DFT results

According to MACE-MPA-0 (machine-learned potential), B4CrMnNb4 (space group P4/m) has a shear modulus (Hill average) of 170.0 GPa, a Young's modulus (Hill average) of 427.4 GPa, an elastic constant C11 of 477.2 GPa, an elastic constant C12 of 174.9 GPa, an elastic constant C13 of 213.8 GPa and an elastic constant C33 of 477.2 GPa. According to PET-OMat-S (machine-learned potential), LuNi2Si3 (space group I4/mmm) has a shear modulus (Hill average) of 75.23 GPa, a Young's modulus (Hill average) of 190.2 GPa, an elastic constant C11 of 224.1 GPa, an elastic constant C12 of 54.23 GPa, an elastic constant C13 of 102.7 GPa and an elastic constant C33 of 258.2 GPa. At the PET-OMat-S (machine-learned potential) level, Cu4PtZn2 (space group R3m) shows a shear modulus (Hill average) of 37.87 GPa, a Young's modulus (Hill average) of 103.4 GPa, an elastic constant C11 of 194.2 GPa, an elastic constant C12 of 101.0 GPa, an elastic constant C13 of 93.14 GPa and an elastic constant C33 of 191.6 GPa. According to DFT-PBEsol, CdCsKPb (space group Ama2) has a shear modulus (Hill average) of 5.65 GPa, a Young's modulus (Hill average) of 14.75 GPa, a Poisson's ratio (Hill average) of 0.305, a longitudinal speed of sound in a polycrystal of 2.030 km/s and a transverse speed of sound in a polycrystal of 1.076 km/s. At the PET-OMat-S (machine-learned potential) level, Ir7Pd2 (space group P-62m) shows a shear modulus (Hill average) of 64.46 GPa, a Young's modulus (Hill average) of 179.9 GPa, an elastic constant C11 of 377.4 GPa, an elastic constant C12 of 302.8 GPa, an elastic constant C13 of 171.7 GPa and an elastic constant C33 of 526.4 GPa. According to PET-OMat-S (machine-learned potential), AuBiSn (space group P-43m) has a shear modulus (Hill average) of 7.79 GPa, a Young's modulus (Hill average) of 22.50 GPa, an elastic constant C11 of 88.38 GPa, an elastic constant C12 of 55.39 GPa, an elastic constant C44 of 4.47 GPa and a Poisson's ratio (Hill average) of 0.444. At the MACE-MPA-0 (machine-learned potential) level, Ga2AlPTe3 (space group Cm) shows a shear modulus (Hill average) of 19.94 GPa, a Young's modulus (Hill average) of 51.27 GPa, a Poisson's ratio (Hill average) of 0.286, a longitudinal speed of sound in a polycrystal of 3.725 km/s, a transverse speed of sound in a polycrystal of 2.041 km/s and an elastic Debye temperature of 221.1 K. At the DFT-r2SCAN level, CPbSi8 (space group R3m) shows a shear modulus (Hill average) of 43.20 GPa, a Young's modulus (Hill average) of 111.1 GPa, an elastic constant C11 of 130.6 GPa, an elastic constant C12 of 58.78 GPa, an elastic constant C13 of 52.77 GPa and an elastic constant C33 of 196.2 GPa. At the DFT-HSE06 level, CsUF6 (space group R-3) shows a shear modulus (Hill average) of 4.96 GPa, a Young's modulus (Hill average) of 12.18 GPa, an elastic constant C11 of 19.20 GPa, an elastic constant C12 of 4.55 GPa, an elastic constant C13 of 1.91 GPa and an elastic constant C33 of 13.58 GPa. At the PET-OMAD-S+D3(BJ) (machine-learned potential) level, FSSc (space group P4/nmm) shows a shear modulus (Hill average) of 76.38 GPa, a Young's modulus (Hill average) of 192.1 GPa, an elastic constant C11 of 216.4 GPa, an elastic constant C12 of 99.79 GPa, an elastic constant C13 of 75.14 GPa and an elastic constant C33 of 256.1 GPa. At the EAM (force field) level, AgFePd3 (space group Cmcm) shows a shear modulus (Hill average) of 49.03 GPa, a Young's modulus (Hill average) of 134.4 GPa, a Poisson's ratio (Hill average) of 0.370, a longitudinal speed of sound in a polycrystal of 4.650 km/s, a transverse speed of sound in a polycrystal of 2.111 km/s and an elastic Debye temperature of 290.1 K. At the DFT-PBEsol level, Sr2HgPBi (space group P21/m) shows a shear modulus (Hill average) of 16.42 GPa, a Young's modulus (Hill average) of 41.90 GPa, a Poisson's ratio (Hill average) of 0.276, a longitudinal speed of sound in a polycrystal of 2.869 km/s, a transverse speed of sound in a polycrystal of 1.595 km/s and an elastic Debye temperature of 167.1 K. At the PET-OMAD-S (machine-learned potential) level, rhombohedral Lu6MoO12 (space group R-3) shows a shear modulus (Hill average) of 48.73 GPa, a Young's modulus (Hill average) of 127.8 GPa, an elastic constant C11 of 186.2 GPa, an elastic constant C12 of 94.74 GPa, an elastic constant C13 of 72.18 GPa and an elastic constant C33 of 171.8 GPa. At the MACE-MPA-0 (machine-learned potential) level, BeLiP (space group P63/mmc) shows a shear modulus (Hill average) of 40.74 GPa, a Young's modulus (Hill average) of 101.2 GPa, an elastic constant C11 of 204.5 GPa, an elastic constant C12 of 62.39 GPa, an elastic constant C13 of 27.73 GPa and an elastic constant C33 of 59.87 GPa. At the MACE-MPA-0 (machine-learned potential) level, CuNi4Rh5 (space group P4/mmm) shows a shear modulus (Hill average) of 87.35 GPa, a Young's modulus (Hill average) of 228.9 GPa, an elastic constant C11 of 338.2 GPa, an elastic constant C12 of 125.4 GPa, an elastic constant C13 of 167.6 GPa and an elastic constant C33 of 228.7 GPa. According to MACE-MPA-0 (machine-learned potential), ordered TiRhMg0.5Zn0.5 (space group C2/m) has a shear modulus (Hill average) of 43.32 GPa, a Young's modulus (Hill average) of 117.4 GPa, a Poisson's ratio (Hill average) of 0.355, a longitudinal speed of sound in a polycrystal of 5.260 km/s, a transverse speed of sound in a polycrystal of 2.495 km/s and an elastic Debye temperature of 334.8 K.